DFT results

alpha-PbO2-type TiO<sub>2</sub>, -1% equibiaxial strain in (001) by DFT (PBEsol) → E<sub>strain</sub> 2.302 meV per atom, avg. in-plane stress (+ = tension) -3.693 GPa
BeCd<sub>3</sub>S<sub>4</sub> [P-43m], -0.5% equibiaxial strain in (001) by BLYP+D3(BJ) → E<sub>strain</sub> 0.228 meV per atom, avg. in-plane stress (+ = tension) -0.337 GPa
Ga<sub>4</sub>NP<sub>2</sub>As [I-42m], +5.4% [110]/[001] shear strain by PET-OMAD-S+D3(BJ) (machine-learned potential) → E<sub>strain</sub> 11.59 meV per atom, shear stress σ<sub>s</sub> 3.933 GPa
Pb<sub>5</sub>SnS<sub>4</sub>Se<sub>2</sub> [P-3m1], +2.4% equibiaxial strain in (11-20) by r2SCAN meta-GGA → E<sub>strain</sub> 9.593 meV per atom, avg. in-plane stress (+ = tension) 2.273 GPa
CoSi [Pnma], +1% strain applied along the [010] axis by GFN1-xTB (tight binding) (remark: doubtful: it relaxed to a cell whose proportions differ from the given one's by over 8%) → E<sub>strain</sub> 0.225 meV per atom, uniaxial stress (+ tensile, − compressive) 0.616 GPa
Sr8RuIr3 [Pm-3m], +2% uniaxial strain along [111], other dimensions held by r2SCAN meta-GGA → E<sub>strain</sub> 1.807 meV per atom, uniaxial stress (+ tensile, − compressive) 0.911 GPa
ordered MoS<sub>0.5</sub>Te<sub>1.5</sub> [P-3m1], -3% (0001) biaxial strain, out-of-plane dimension fixed by r2SCAN+rVV10 → E<sub>strain</sub> 26.20 meV per atom, avg. in-plane stress (+ = tension) -6.327 GPa
Ir4P4Te3S [R3], -1.5% biaxial strain in the (0001) plane by BLYP → E<sub>strain</sub> 6.608 meV per atom, avg. in-plane stress (+ = tension) -3.717 GPa
Ga<sub>3</sub>P<sub>2</sub>As [P3m1], -2.25% equibiaxial strain in (0001) by PET-OMAD-S (machine-learned potential) → E<sub>strain</sub> 11.56 meV per atom, avg. in-plane stress (+ = tension) -4.070 GPa
NbRu2Al [Fm-3m], +1.5% uniaxial strain along [111], other dimensions held by HSE06 hybrid DFT → E<sub>strain</sub> 4.452 meV per atom, uniaxial stress (+ tensile, − compressive) 6.483 GPa
ordered Ge<sub>0.5</sub>Si<sub>0.5</sub>C [P-4m2], +2.4% equibiaxial strain in (001) by GFN1-xTB (tight binding) → E<sub>strain</sub> 13.02 meV per atom, avg. in-plane stress (+ = tension) 7.220 GPa
Li2AlIrO4 [P2/m], -2% biaxial strain in the (100) plane by r2SCAN meta-GGA → E<sub>strain</sub> 9.718 meV per atom, avg. in-plane stress (+ = tension) -8.889 GPa
fluorite-type CoSi<sub>2</sub> [Fm-3m], +3% equibiaxial strain in (110) by CHGNet 0.3.0 (machine-learned potential) → E<sub>strain</sub> 10.40 meV per atom, avg. in-plane stress (+ = tension) 4.468 GPa
CdHgZn<sub>2</sub>Se<sub>4</sub> [P-42m], +3% [110]/[001] shear strain by Stillinger-Weber (force field) → E<sub>strain</sub> 1.922 meV per atom, shear stress σ<sub>s</sub> 0.819 GPa
CN [Pnnm], +1% (010) biaxial strain, out-of-plane dimension fixed by r2SCAN meta-GGA → E<sub>strain</sub> 3.911 meV per atom, avg. in-plane stress (+ = tension) 10.69 GPa
Rb2BiSbO4 [C2], +3% uniaxial strain along [100] by CHGNet 0.3.0+D3(BJ) (machine-learned potential) → E<sub>strain</sub> 1.381 meV per atom, uniaxial stress (+ tensile, − compressive) 0.682 GPa
KSnFI<sub>2</sub> [P2<sub>1</sub>/m], -1.5% equibiaxial strain in (001) by r2SCAN+D3(BJ) → E<sub>strain</sub> 1.455 meV per atom, avg. in-plane stress (+ = tension) -0.502 GPa
Ga<sub>4</sub>CO<sub>4</sub> [I-4], +1% strain applied along the [110] axis by r2SCAN meta-GGA → E<sub>strain</sub> 0.511 meV per atom, uniaxial stress (+ tensile, − compressive) 1.281 GPa
n = 3 Ruddlesden–Popper Sr<sub>4</sub>Ti<sub>3</sub>O<sub>10</sub>, +1% (001) biaxial strain, out-of-plane dimension fixed by PET-OMAD-S (machine-learned potential) → E<sub>strain</sub> 2.757 meV per atom, avg. in-plane stress (+ = tension) 3.486 GPa
MgAs2O6 [P-31m], -2.4% uniaxial strain along [11-20], other dimensions held by TPSS → E<sub>strain</sub> 7.030 meV per atom, uniaxial stress (+ tensile, − compressive) -8.684 GPa
3R-MoS<sub>2</sub>, +3% uniaxial deformation along [11-20], cell otherwise fixed by rev-vdW-DF2 → E<sub>strain</sub> 10.15 meV per atom, uniaxial stress (+ tensile, − compressive) 5.968 GPa
Cs<sub>2</sub>K<sub>3</sub>NaH<sub>4</sub>F<sub>2</sub> [C2], +1.5% (001) biaxial strain, out-of-plane dimension fixed by r2SCAN meta-GGA → E<sub>strain</sub> 1.333 meV per atom, avg. in-plane stress (+ = tension) 0.586 GPa
Sr3CuAg2As3 [R32], -3% biaxial strain in the (10-10) plane by PET-OMAD-S (machine-learned potential) → E<sub>strain</sub> 16.28 meV per atom, avg. in-plane stress (+ = tension) -3.823 GPa
CsBrF<sub>2</sub> [Pnnm], +1% equibiaxial strain in (010) by DFT (PBEsol) → E<sub>strain</sub> 0.260 meV per atom, avg. in-plane stress (+ = tension) 0.152 GPa